First-principles data

Crystal; Symmetry; Case; Functional; Result
NbCoSi; F-43m; +4.5% uniaxial strain along [111]; rSCAN; computed minimum direct band gap 1.221 eV
HfPtSe2Te2; No. 6; -; r²SCAN+D3(BJ); "mass density 8.370 g/cm3; mean NN distance 2.607 Å; lattice constant a 6.345 Å; lattice parameter b 3.853 Å; lattice parameter c 6.385 Å; lattice angle β of the conventional cell 91.36 degrees"
Si6GeCSn4; No. 5; +1.2% (001) biaxial strain; TPSS; N(E) within ~0.4 eV of EF 0.141 states/eV per atom
VWMo2Si8; No. 47; -; PBEsol; bulk modulus B0 213 GPa